LDA against the same structure relaxed again run on orthorhombic LiAlO2 (lithium metaaluminate) (Pnma), compare: structure finished: LDA energy above the lower-energy polymorph in the trial report = 33 meV per atom